compound & system & method & remark & A$_{iso}$(¹⁷⁷Hf) [MHz] & dipolar ¹⁷⁷Hf hyperfine coupling constant T (A∥ = a$_{iso}$ + 2T) [MHz] \\
\hline
m-HfO$_{2}$ & Ti–Y defect pair (TiHf–YHf), charge 0, spin 1/2, about C1 symmetry, nucleus: Hf with 7 O at 2.00 to 2.30 Å, 2.17 Å from the atom with the most spin & PBEsol on HSE06 geometries & a lower, rearranged state exists; the isotropic part lacks core polarization & -13.7 & 0.82 \\